Calculated properties

HSE06 on r2SCAN geometries predicts that an O atom (of a hydroxyl; neighbours Zn at 1.93 Å (which has 4 O), Ga at 1.94 Å (6 O); H at 0.973 Å; 0.97 Å from the defect) at interstitial H (charge -1; as a hydroxyl; nearest metals Zn at 2.3 Å, Ga at 2.4 Å, Zn at 2.9 Å, Ga at 2.9 Å and Ga at 3.1 Å) in a-GaZnO (Ga:Zn = 2:1) (remark: such values missed their lab check; a learned potential made the glass; metals trap two of the electrons; includes a lasting rearrangement of the glass; the sign means little, as η is near 1) has a nuclear quadrupole coupling constant C_Q of ¹⁷O of 6.25 MHz and an EFG tensor asymmetry of 0.94.
r2SCAN+rVV10 gives Nb adatom on free-standing 1T-phase PtSe₂ monolayer with a single Pt monovacancy (adatom arriving from the upper side, at its relaxed position) a Bader partial charge of niobium of 1.26 e, a Hirshfeld atomic spin moment, Nb of 1.56 Bohr magnetons, a net magnetic moment (spin) of 1 Bohr magnetons, a nearest-neighbour Nb–Se distance of 2.46 Å and a nearest-neighbour Nb–Pt distance of 2.65 Å.
r2SCAN+rVV10 predicts that the band of the symmetric N-H stretch of weakly hydrogen-bonded NH2 bonded to Si (one mode per cell) at the reacting site before the step N-H* + SiCl4 → N-SiCl3* + HCl on β-Si3N4(0001) with 6.0 NH2 and 6.0 NH per nm² (1.5 nm² cell) has an average length of the stretching bonds of 1.011 Å, an interatomic force constant along the bond axis, from the Cartesian Hessian of 41.9 eV/Å² and a H···N hydrogen bond distance of 2.24 Å.
ωB97M-V/SMD//B3LYP-D4 gives the aqueous reaction between H₃PO₄ and SiF₃-CH₂SiH₃ (a cluster analogue of SiC or SiCO) that breaks the Si–C linkage (explicit solvation by 3 further H2O, 1 mol dm⁻³ etchant, by an associative mechanism) (remark: this method missed its lab check) an overall free-energy barrier ΔG‡ (25 °C, largest climb from the reactants or any earlier minimum) of 149.5 kJ/mol, a base-10 logarithm of the per-bond Eyring rate in s⁻¹ at 25 °C and an etchant concentration of 1 mol L⁻¹ of -13.4 and an Eyring log(k2/M⁻¹ s⁻¹) per bond at 25 °C and infinite dilution of -13.4.
r2SCAN gives O trapped at a vacancy of B in ZrB2 in P6/mmm (O next to 1 B) a ħω_min of the three O normal modes (frozen host) of 41 meV, an O LVM energy (middle of 3 modes, fixed host) of 54 meV and a highest O vibrational frequency ħω in the rigid-lattice approximation of 92 meV.
optB88-vdW on rev-vdW-DF2 geometries predicts that an ordered monolayer of the carboxylic acid C11H5F17O2 (R-COOH → RCOO* + H*, R = 1H,1H,2H,2H-perfluorodecyl, H* on a surface anion) on clean β-Ga₂O₃(010) (packing density 2.91 molecules/nm², 2 per supercell) (remark: not checked against measurements; the uncoated surface has a lower, rebuilt form) has a reaction energy per molecule relative to the uncoated surface and gas-phase molecules (negative = favorable) of -3.79 eV.
r2SCAN+rVV10 gives the etch step H(g) → H (on the site's neighbour Si), with the surface's Si-Si parted (the first reaction of H• near the Si-Si back bond of (*Si)2(*SiH)SiH; biaxially strained by +2%) on Si(100)-2×1 with the dangling bond of every dimer atom saturated by one H (1.23 nm² slab model) (remark: its k-points omit Γ, so the gap may be too wide) a slab HOMO energy vs. vacuum before the reaction step of -5.44 eV and a slab conduction band minimum (CBM) including surface states, relative to vacuum, before reaction of -3.79 eV.
r2SCAN predicts that the Hᵢ defect in zinc-blende ZnS in No. 216 (charge -1, C2v symmetry, local vibrational mode: the 2nd highest of 3) has a harmonic wavenumber of 1082 cm-1, a harmonic vibrational frequency (64-site supercell, single k-point) of 1083 cm-1 and an ω_harm (defect H → D) of 772 cm-1.
HSE06-D3(BJ)//r2SCAN+rVV10 gives the reaction S-H* + InMe3 → S-InMe2* + CH4 (first ligand exchange) on Ge(100)-(2×1) with 0.5 ML SH and 0.5 ML H, one of each per dimer, every SH on the same side of the dimer row (lateral cell area of 1.28 nm²) (remark: not checked against measurements) a precursor-state adsorption energy before reaction (negative = bound) of -0.81 eV, an energy of reaction between isolated reactants and isolated products of -2.19 eV, a product-complex energy relative to the separated reactants (products adsorbed, not yet desorbed) of -2.39 eV and an energy required to desorb the gaseous product of 0.20 eV.
optB88-vdW//rev-vdW-DF2 predicts that the reaction ZrBr4(g) + 13/3 [Al(CH3)2Cl]2(g) → ZrAl3(s) + 13/3 Al(CH3)Cl2(g) + 4/3 AlBr3(g) + 13 CH3(g) (remark: this method missed its lab check, putting depositions too far uphill) has an E_elec(products) − E_elec(reactants) of 29.52 eV, a ΔrG at 200 °C, pi = 1 bar for every gas of 18.75 eV, a ΔrG at 300 °C, pi = 1 bar for every gas of 16.81 eV and a ΔrG at 400 °C, pi = 1 bar for every gas of 14.89 eV.
r2SCAN+rVV10 predicts that wurtzite AlN with 8.33% Mg and 8.33% Zr on the cation sublattice (uniform switching path through layered-hexagonal, (0001) film, ε_biax = 0%, one quasirandom Al₄₀Mg₄Zr₄N₄₈ cell) (remark: not checked against measurements) has a polarization switching barrier of 323.7 meV per formula unit, a ΔE between final and initial polarization states, E_final − E_initial, with dopants kept on their original sites of 3.3 meV per formula unit and a spontaneous polarization Ps (half the switched charge along c) of 123.7 μC cm⁻².
HSE06 predicts that a vanadium dopant on a Cd site in Mg₃CdTe₄ in No. 215 (ordered phase of the alloy) (remark: this method missed its lab check on levels) has a FWHM at room temperature of the luminescence from electron capture by a centre of charge +1 of 0.33 eV.
r2SCAN (VASP) predicts that interstitial He at the stacking fault (4,1) on (0001) in SiC in P63mc (4H polytype, Zhdanov numbers counted towards the Si face, charge 0) (remark: not checked against measurements) has a guest–fault segregation energy, lowest site near the fault centre, negative if bound of -0.009 eV.
r2SCAN gives Br diffusing interstitially in ruthenium monosilicide in No. 221 (pathway passes through substitutional Br on the Si site, with the Si atom kicked out) (remark: not checked against measurements; the small cell strains the interstitial, raising its energy; the small cell strains the saddle, raising its energy; the barrier differs much at the rougher settings that chose the path) a 3D migration energy barrier Em without zero-point correction of 1.19 eV and a ZPE-corrected migration barrier for 3D diffusion of 1.17 eV.
r2SCAN ΔSCF on HSE06 geometries predicts that a Ga atom (bonded to 2 O at 1.78 to 2.04 Å and 2 N at 1.91 to 1.92 Å; 2.0 Å from the defect's centre; 0.7 Å into the GaN from the interface at the Ga face (0001) of GaN) at an N vacancy (charge 0; spin moment 1 μB; 1.3 Å into the GaN from the interface at the Ga face (0001) of GaN) in a stack of GaN capped with SiO₂ on its polar surfaces (remark: atoms' shifts narrowly missed their lab check; one small model of the interface; the mean of any spin-split line; atoms move off their sites) has a defect-induced shift in the Ga 2p binding energy of the same atom of 0.35 eV.
HSE06 ΔSCF gives a Hf atom (bonded to 7 O at 2.01 to 2.37 Å; 4.6 Å from the defect's centre; 0.3 Å into the amorphous HfO2 from the interface) at interstitial H (charge +1; 1.3 Å into the amorphous HfO2 from the interface) in a stack of amorphous HfO2 on amorphous SiO2 (remark: atoms' shifts narrowly missed their lab check; one small model of the interface; includes a wider rearrangement of the stack; the frozen core made Hf's shifts 21% too large in test molecules) a defect-induced shift in the Hf 4f binding energy of the same atom of 0.31 eV.
PBEsol gives cobalt in No. 225 (under (111)[1̄1̄2] shear, all other stress components relaxed) a strain energy at 1.4% shear strain of 0.6 meV atom⁻¹, a strain energy at 3.5% shear strain of 3.8 meV atom⁻¹, a strain energy at 7% shear strain of 15.3 meV atom⁻¹, a strain energy at 10.5% shear strain of 34.5 meV atom⁻¹ and a strain energy at 14% shear strain of 62.0 meV atom⁻¹.
HSE06 on r2SCAN geometries gives an O atom (bonded to 2 In and 1 Ga; 3.05 Å from the defect) at an O vacancy (charge +2; the missing O was bonded to 1 In and 2 Ga; nearest metals In at 2.3 Å, Ga at 2.3 Å, Ga at 2.4 Å, In at 2.9 Å and In at 3.4 Å) in a-InGaZnO (In:Ga:Zn = 3:2:1) (remark: such values missed their lab check; a learned potential made the glass; includes a lasting rearrangement of the glass) a nuclear quadrupole coupling constant C_Q of ¹⁷O of 6.61 MHz.
r2SCAN gives He trapped at a vacancy of N in TiAlN2 in I41/amd (He next to 2 Ti and 1 Al and 3 N, including the vacancy's formation, He taken from He gas, removed N referred to the pure element) (remark: not checked against measurements) an E_sol (no ZPE) of 7.92 eV and a heat of solution with zero-point correction of 8.04 eV.
HSE06 gives the Ca_Hf-Si_Hf complex in monoclinic hafnium oxide in No. 14 (charge -1, spin 1/2, about C1 symmetry, nucleus: O with 1 Si at 1.73 Å, 1 Hf at 2.24 Å and 1 Ca at 2.78 Å, with the most spin) (remark: this charge is never the stable one) a ¹⁷O isotropic hyperfine coupling constant of -71.3 MHz, a ¹⁷O dipolar hyperfine coupling T (A∥ = a_iso + 2T) of -81.2 MHz, a ¹⁷O quadrupolar coupling constant CQ of 8.20 MHz, an asymmetry parameter of the electric-field-gradient (EFG) tensor of 0.62, a spin density integrated over the atom's Voronoi cell of 0.496 electrons and a s-orbital spin population in the atom's PAW sphere of 0.012 electrons.
TASK on r2SCAN geometries predicts that AlP (F-43m) with Se on 1.56% of the P sites (3.8×10²⁰ cm⁻³) (periodic array of neutral dopants, at the undoped r2SCAN lattice, no spin-orbit coupling) (remark: the same calculation in HSE06 missed its lab check) has a theoretical dopant-induced band-gap change ΔEg between host-derived band edges of -0.023 eV.
r2SCAN predicts that an O atom (bonded to 1 In and 2 Ga; to 2 In and 2 Ga without the defect; 3.63 Å from the defect) at an O vacancy holding one H (charge -1; as H on metal; the missing O was bonded to 1 In and 3 Ga; nearest metals Ga at 1.7 Å, Ga at 1.9 Å, Ga at 2.2 Å, In at 2.5 Å and Ga at 3.4 Å) in amorphous In-Ga oxide (In:Ga = 1:2) (remark: such values missed their lab check; a learned potential made the glass; it may ionize in a larger cell; metals trap two of the electrons, and in HSE06 such forms are almost never as stable as charge +1) has a nuclear quadrupole coupling constant C_Q of ¹⁷O of 5.36 MHz and an EFG tensor asymmetry of 0.75.
HSE06 predicts that the Fe_Ga-Beᵢ complex in wurtzite gallium nitride in No. 186 (charge +1, spin 2, about Cs symmetry, nucleus: Ga with 4 N at 1.92 to 1.96 Å, 3.15 Å from the atom with the most spin, mean of 2 alike) (remark: the isotropic part lacks core polarization) has a smallest-magnitude principal value of the ⁶⁹Ga hyperfine tensor of 9.78 MHz, a gallium-69 hyperfine parameter along the principal axis of second-strongest coupling of 10.4 MHz and a ⁶⁹Ga principal hyperfine coupling constant (largest in magnitude) of 13.5 MHz.
PBEsol predicts that polar orthorhombic (Pca21) Hf0.25Zr0.75O2 with Al on 12.5% of the cation sites and compensating vacancies on 3.12% of the O sites (stress-free, one quasi-random Zr21Hf7Al4O62 cell, single domain, axis 1 the long one and 3 along the polarization as counted from fluorite) (remark: not checked against measurements; a more distorted form of the stress-free polar phase is lower; functionals disagree widely) has a d33 of -8.1 pm/V and a clamped-film piezoelectric coefficient d33,f along c of -9.79 pm/V.